r2SCAN predicts that Gd2B5 (111) in P2_1/c, no. 14 has a surface formation energy of 1.54 J m-2.
r2SCAN+rVV10 predicts that RbY2ZrO2N2 (0001) in R-3m, no. 166 (alternative termination) has a surface formation energy of 1.16 J m-2.